First-principles data

Q: What does DFT (r2SCAN) give for V2Pd4Pt3 (C2/m, #12)?
A: The density of states at the Fermi level is 0.82 per eV per atom.